Calculated properties

r2SCAN+rVV10 predicts that TlBiTe2 [R-3m] has a magnetic moment per atom of 0.00 μB/atom.
r2SCAN+U predicts that KVCl3 [P-1, #2] has a magnetic moment per atom of 0.00 μB/atom.
r2SCAN meta-GGA gives Th5Si3N [P63/mcm, #193] a magnetic moment per atom of 0.00 μB/atom.
vdW-DF-cx predicts that double perovskite Cs2BiInBr6 has a magnetic moment per atom of 0.00 μB/atom.